Compound, Symmetry, Case, Theory, Remark, "E_ads per N atom (vs. ½ N₂, negative = exothermic, ZPE excluded) [eV]"
NiSi, Pnma, "free-standing 1.28 nm thick (100) film, 20 atomic layers, both faces Si-terminated and cut 0.87 Å above the next Ni layer, with 5.4 N atoms/nm² adsorbed in an ordered layer on the top face", DFT (r2SCAN), "not checked against measurements; partly reconstructed from the ideal cut; magnetic here, unlike the bulk, perhaps spuriously", -0.32